DFT results

Formula  Space group  System  Functional  Remark  Principal component of A(¹⁷O) with the smallest absolute value [MHz]  Intermediate-magnitude principal value of the ¹⁷O hyperfine tensor [MHz]  ¹⁷O principal hyperfine coupling constant (largest in magnitude) [MHz]  Core contribution to the ¹⁷O Fermi contact term [MHz]
ordered Hf0.5Zr0.5O2  Pc, #7  Va(O)–H(i) center, polar orthorhombic phase, Hf and Zr in alternate (001) planes, charge -2, spin 1/2, on the O site with 1 Hf and 2 Zr at a mean 2.11 Å, about C1 symmetry, nucleus: O with 1 Hf at 2.09 Å and 2 Zr at 2.10 to 2.13 Å, 3.59 Å from the atom with the most spin  HSE06  -  -2.07  -2.34  -13.3  2.47
HfSiO4  I41/amd  N on O's site, charge +3, spin 1, about C1 symmetry, nucleus: O with 1 N at 1.29 Å, 1 Si at 1.77 Å and 1 Hf at 2.68 Å, 1.29 Å from the atom with the most spin  HSE06  this charge is never the stable one; a lower, rearranged state exists  9.87  -20.9  -41.8  20.9
alpha-quartz SiO2  P3_221, #154  N(O)–P(Si) center, charge -1, spin 1/2, about C1 symmetry, nucleus: O with 1 Si at 1.60 Å and 1 P at 1.79 Å, 1.79 Å from the atom with the most spin  HSE06  this charge is never the stable one  -85.1  -86.6  -183  25.5
baddeleyite-type HfO2  -  point defect As(Hf), charge 0, spin 1/2, about C1 symmetry, nucleus: O with 3 Hf at 2.13 to 2.23 Å and 1 As at 2.28 Å, 2.28 Å from the atom with the most spin  HSE06  this charge is never the stable one  -21.3  -21.5  -83.3  17.1
monoclinic ZrO2  -  Va(O)–Va(Zr) center, charge -3, spin 1/2, on the O site with 3 Zr at a mean 2.09 Å, about C1 symmetry, nucleus: O with 2 Zr at 1.94 to 1.95 Å, 3.66 Å from the atom with the most spin  HSE06  -  -3.90  -3.97  -7.07  0.69
α-Al2O3  R-3c  interstitial N, charge 0, spin 1/2, about C1 symmetry, nucleus: O with 4 Al at 1.81 to 2.04 Å, 3.3 Å from the atom with the most spin  HSE06  -  -7.97  -8.02  -22.8  3.69
β-Ga2O3  C2/m, #12  point defect Va(Ga), charge -2, spin 1/2, on the Ga site with 4 O at a mean 1.84 Å, about Cs symmetry, nucleus: O with 4 Ga at 1.87 to 2.10 Å, 2.72 Å from the atom with the most spin, mean of 2 alike  HSE06  the state is in doubt  0.64  0.76  -14.1  3.85
anatase (TiO2)  -  point defect Al(Ti), charge +1, spin 1, about Cs symmetry, nucleus: O with 1 Al at 1.87 Å and 2 Ti at 1.88 to 2.04 Å, 2.65 Å from the atom with the most spin, mean of 2 alike  HSE06  a lower, rearranged state exists  -1.34  -3.05  -12.0  3.25
MgO  Fm-3m  interstitial H next to interstitial H, charge -1, spin 1/2, about D2h symmetry, nucleus: O with 4 Mg at 1.90 to 2.04 Å and 2 H at 2.02 Å, 2.02 Å from the atom with the most spin, mean of 2 alike  HSE06  this charge is never the stable one  -7.80  10.9  11.1  4.64
ZnGaInO4  P2/m, #10  Al(Zn)–Va(Zn) center, Ga and Zn ordered in rows, charge 0, spin 1/2, about C1 symmetry, nucleus: O with 1 Ga at 1.90 Å and 1 Zn at 2.00 Å, with the most spin  HSE06  this charge is never the stable one  78.7  79.6  -297  108